DFT results

1. In₃AlN₃As (space group P3m1): r²SCAN DOS near EF (about ±0.4 eV) 0.064 states/eV per atom
2. ZrTa₇C₄ (zirconium tantalum carbide) (space group P3m1): PBEsol average volume per atom 13.9 Å³/atom
3. WZ gallium arsenide, Pt_Ga center, 6.25% Pt substitution: HSE06 calculated widest gap in the density of states around EF 0.442 eV, calculated energy gap between occupied and unoccupied states 0.000 eV; vs measured: undoped GaAs (phase not stated): band gap = 1.4 eV (n+ layer, rounded value)
4. Ta₄IrCo intermetallic (space group P4/mcc), neutral Va_Co center, 24-atom simulation cell: N12 DOS near EF (about ±0.4 eV) 0.960 states/eV per atom
5. Ta₃Nb₃Co₄Cu₂ intermetallic (space group I4/mmm): AM05 DOS near EF (about ±0.4 eV) 1.040 states/eV per atom
6. SiBi₄Se₇ (space group P3̄m1), Ge_Bi center (site 1 of 2), substituted fraction x = 1/12: r2SCAN+rVV10 (remark: doubtful: the moment doesn't fit the electron count, so bands are partly filled on this k-mesh) net spin magnetization integrated over the cell 0.556 μ_B, maximum atom-resolved spin moment 0.041 μ_B
7. NbAu₂ intermetallic (space group P6/mmm), Ti_Au center, substituted fraction x = 1/18: MS0 (remark: doubtful) net spin magnetization integrated over the cell 2.3 μ_B
8. W₂Ru₃Co₃ intermetallic (space group P6̄m2), neutral Va_W center (site 1 of 2), 24-atom simulation cell: PBEsol DOS near EF (about ±0.4 eV) 1.206 states/eV per atom, spin polarization near EF -3.97 %, net spin magnetization integrated over the cell 3.034 μ_B, maximum atom-resolved spin moment 0.502 μ_B
9. Mg₂Ir₅AlB₂ (magnesium iridium aluminum boride) (space group P4/mbm), neutral Va_Ir center (14-fold site), 40 atoms per supercell, pure elements as reference: PBEsol E_form 2.03 eV
10. TaW₂Mo₄ intermetallic (space group I4mm), neutral Va_W center (8-fold site), 35-atom simulation cell: PBEsol DOS near EF (about ±0.4 eV) 0.597 states/eV per atom
11. Y₂VIr₂Rh intermetallic (space group C2/m): LDA calculated band gap 0.00 eV
12. ZrSnS₄ (zirconium tin sulfide) (space group P2₁/m), isolated sheet, number of layers: 1: rVV10 electron affinity 5.49 eV
13. Ag₂Sn intermetallic (space group P6̄2m): r²SCAN DOS near EF (about ±0.4 eV) 0.296 states/eV per atom
14. CuSiO₃ (copper metasilicate) (space group Pmma): mBEEF (remark: not the ground state) maximum atom-resolved spin moment 0.717 μ_B
15. Y3SeS2 (space group P-3m1), neutral Se vacancy, 24-atom cell: r²SCAN DOS near EF (about ±0.4 eV) 0.483 states/eV per atom
16. Hf₃N₄ (hafnium(IV) nitride) (space group R3̄m), (112̄0) face, 6.8 Å thick film: r2SCAN+D3(BJ) calculated Eg^dir 1.677 eV; vs measured: bulk Hf3N4 (cubic Th3P4 type, I-43d): band gap = 1.8 eV (nearly direct; spectroscopy combined with theory, soft X-ray spectroscopy)
17. ScAl₂N₃ (scandium aluminum nitride) (space group P3m1), neutral Va_Al center (site 1 of 4), 48 atoms per supercell, pure elements as reference: PBEsol E_form 9.09 eV
18. Be₂Zn₃SSe₄ (space group I4̄m2), (100) face, 3.8 Å thick film: PBEsol calculated band gap 2.59 eV
19. InB₄Sb₅ (space group Cm): PBEsol unit-cell parameter a 6.642 angstrom, b-axis length 19.74 angstrom, c-axis lattice parameter 3.748 angstrom
20. Sc₂CoIn intermetallic (space group P4/mmm), (110) face, 8.9 Å thick film: r²SCAN DOS near EF (about ±0.2 eV) 0.481 states/eV per atom, spin polarization near EF -7.98 %, maximum atom-resolved spin moment 1.602 μ_B
21. alpha-tungsten carbide: r²SCAN unit-cell parameter a 2.912 angstrom, c-axis lattice parameter 2.836 angstrom, theoretical density 15.61 g/cm³, mean NN distance 2.199 angstrom, mean nearest-neighbour (NN) distance of tungsten for a coordination number of 6 2.199 angstrom; vs measured: a = 2.91, c = 2.84 Å (hexagonal), density = 15.7 g/cm³ (pore-free)
22. Ag3MnF7, (010) film, about 11 Å thick (on the ordered crystal's own axes): PBEsol unit-cell parameter a 5.922 angstrom, b-axis length 7.323 angstrom, mean NN distance 1.956 angstrom, thickness d from the bottommost to the topmost atom 9.892 angstrom
23. KAuBr₃ (potassium gold bromide) (space group C2/m), (100) face, 21.5 Å thick film: PBEsol E_surf 0.13 J/m^2
24. Cs₂MgBr₄ (cesium magnesium bromide) (space group I4/mmm), (100) face, 5.4 Å thick film: HSE06 E_surf 0.11 J/m^2